First-principles data

crystal, space group, theory, density [g/cm³], energy above competing phases [meV/atom]
Cs2MnTiBr6, "P4/mmm, #123", r2SCAN+U+rVV10, 4.50, 30